{"compound": "Sr2CaMoO6", "space_group": "P2_1/c", "system": "La substituting for Ca (LaCa)", "method": "r2SCAN with HSE06 band edges", "remark": "further charges may be stable", "zero-phonon energy for electron capture at a centre of charge +2 [eV]": 2.97, "Franck–Condon shift for electron capture at charge +2 [eV]": 1.26, "mean energy of the phonons coupled to electron capture by a center of charge +2 [meV]": 53, "lower limit of the Huang-Rhys parameter for electron capture at q = +2": 23.7, "classical energy barrier to non-radiative electron capture by the defect in charge state +2 [eV]": 0.58, "Eem (radiative e⁻ capture, initial charge +2) [eV]": 1.71}
{"compound": "MnAu4", "space_group": "I4/m", "method": "DFT (r2SCAN)", "calculated band-gap energy [eV]": 0.00}